DFT results

## Nb at the Σ3 (110) twist grain boundary in bcc Mo, substituting on the most open Mo site, one solute atom per 0.84 nm²
DFT-r2SCAN results
remark: this method missed its lab check
E_seg vs. substitutional solute in bulk Mo (E_seg < 0: segregation favored): 0.06 eV